Computed values

* CdSe₂Zn (R3m, #160), +1.5% biaxial strain in the (0001) plane: GGA-PBEsol a-axis length 4.196 angstrom, lattice constant c 20.22 angstrom, ρ_calc 5.424 g/cm³, mean NN distance 2.502 angstrom, minimum distance from Zn to its nearest neighbors 2.437 angstrom, d_max from Zn to its first coordination shell 2.521 angstrom
* WMo2S6 (Cm): PBE+D3(BJ) a-axis length 12.14 angstrom, b 3.154 angstrom, lattice constant c 9.439 angstrom, ρ_calc 6.080 g/cm³, mean NN distance 2.400 angstrom, β angle of the conventional unit cell 120.9 deg
* hexagonal close-packed iridium, -3% biaxial strain in the (0001) plane: GGA-PBE a-axis length 2.667 angstrom, lattice constant c 4.569 angstrom, ρ_calc 22.69 g/cm³, mean NN distance 2.667 angstrom, minimum distance from Ir to its nearest neighbors 2.667 angstrom, d_max from Ir to its first coordination shell 2.755 angstrom; vs experimental value: unstrained Ir (fcc, Fm-3m): density = 22.65 g/cm³ (0 K)
* BaWO3 (Pm-3m): r2SCAN meta-GGA a-axis length 4.050 angstrom, ρ_calc 9.228 g/cm³, mean NN distance 2.193 angstrom